Computed values

At the PET-MAD-S 1.6 (machine-learned potential) level, ordered Ga0.5Al0.5P (P3m1) (+0.8% strain applied along the [0001] axis) shows an E(ε) − E(0) of 0.644 meV/atom and a uniaxial stress σ (positive in tension) of 1.293 GPa.
At the MACE-MPA-0 (machine-learned potential) level, ZnMnSeS (P3m1) (+1.6% equibiaxial strain in (0001)) shows an E(ε) − E(0) of 2.811 meV/atom and a half-trace of the in-plane stress tensor (compression negative) of 1.207 GPa.
According to r2SCAN+rVV10, ZrSiTe (P4/nmm) (-2% strain applied along the [110] axis) (remark: doubtful: it relaxed to a cell whose proportions differ from the given one's by over 8%) has an E(ε) − E(0) of 4.755 meV/atom and a uniaxial stress σ (positive in tension) of -3.541 GPa.
According to PET-OMat-S (machine-learned potential), Si7C3Ge4 (R3m) (-3% equibiaxial strain in (0001)) has an E(ε) − E(0) of 11.95 meV/atom and a half-trace of the in-plane stress tensor (compression negative) of -3.587 GPa.
According to PET-MAD-S 1.6+D3(BJ) (machine-learned potential), a freestanding sheet of ZrSe2 (uniaxially strained in-plane by +6%, normal to a shortest lattice vector) has an E(ε) − E(0) of 29.69 meV/atom and a 2D uniaxial stress σ (positive in tension) of 3.716 N/m.
At the PBE level, GaAlAsSb (R3m) (-0.8% biaxial strain in the (0001) plane) shows an E(ε) − E(0) of 1.376 meV/atom and a half-trace of the in-plane stress tensor (compression negative) of -1.044 GPa.
At the PET-OMAD-S (machine-learned potential) level, TiW (Pm-3m) (-1% equibiaxial strain in (001)) shows an E(ε) − E(0) of 1.111 meV/atom and a half-trace of the in-plane stress tensor (compression negative) of -1.245 GPa.
According to PET-OMAD-S (machine-learned potential), hcp Ru (P63/mmc) (+0.75% biaxial strain in the (10-10) plane) has an E(ε) − E(0) of 3.038 meV/atom and a half-trace of the in-plane stress tensor (compression negative) of 4.833 GPa.
According to GFN1-xTB (tight binding), Al5GaP6 (P31m) (+1.6% biaxial (0001) strain at constant perpendicular cell length) has an E(ε) − E(0) of 5.357 meV/atom and a half-trace of the in-plane stress tensor (compression negative) of 2.408 GPa.
At the PET-OMat-S (machine-learned potential) level, InFeO3 (P6_3/mmc) (sheared by +5.4% between the [0001] and [11-20] axes) shows an E(ε) − E(0) of 8.777 meV/atom and a shear stress of 4.268 GPa.
At the PBEsol level, NaBiTi2O6 (R3) (-0.8% strain applied along the [0001] axis) shows an E(ε) − E(0) of 0.385 meV/atom and a uniaxial stress σ (positive in tension) of -1.279 GPa.
At the PBE+D3 level, SrMg2CO (P3m1) (-2.4% biaxial strain in the (10-10) plane) shows an E(ε) − E(0) of 8.814 meV/atom and a half-trace of the in-plane stress tensor (compression negative) of -3.887 GPa.